| formula | symmetry | case | method | calculated bandgap energy [eV] | experiment |
|---|---|---|---|---|---|
| CaNi2Ge2 | I4/mmm, tetragonal | - | r²SCAN | 0.00 | - |
| Ga2AlP3 | P3m1 | - | GW (G₀W₀@PBE) | 2.13 | - |
| cubic cesium lead fluoride | - | - | LDA (VWN) | 2.55 | - |
| ordered Hf0.5Zr0.5NbO4 | Pmm2, orthorhombic | -0.5% biaxial strain in the (001) plane | r²SCAN | 0.00 | - |
| Mg2ZnO3 | Immm, orthorhombic | -1.6% biaxial strain in the (010) plane | PBE0@PBE | 5.67 | - |
| antimony selenide | Pnma, orthorhombic | +0.75% uniaxial strain along [010] | HSE06@PBE | 1.18 | unstrained Sb2Se3 (orthorhombic, Pnma): band gap = 1.2 eV (0 K, approximate) |
| PdCo3 | P-6m2, hexagonal | - | SCAN | 0.00 | - |
| beta-copper(I) chloride | - | - | B3LYP | 2.01 | CuCl (F-43m): band gap = 3.4 eV (0 K) |
| Ni2Cu3Al3 | P4mm | - | GGA-PBEsol | 0.00 | - |
| normal spinel Mg2TiO4 | Fd-3m | at 7.5 GPa | GLLB-SC | 7.24 | - |
| Na2H2OTe | Pm, monoclinic | -1% uniaxial strain along [010] | GGA-PBEsol | 1.35 | - |
| In3BP4 | P-43m | at 2 GPa | HSE06@PBE | 1.11 | - |